Calculated properties

Ru₃Nb₂Ti in P3̄m1, No. 164 was studied in GGA-PBEsol, where its heat of formation equals -0.35 eV/atom. Within MACE-MPA-0 (machine-learned potential), Nb_Si⁰ in WNbSiC₃ in P3m1, No. 156 (24-atom cell, from the pure elements) is found to have an E_f of 0.89 eV.